Calculated properties

ordered Ge0.25Si0.75O2 [C2, No. 5], neutral Cu in an interstitial position (Cu_i), 24-atom supercell by r2SCAN meta-GGA -> largest displacement of a host atom 0.867 Å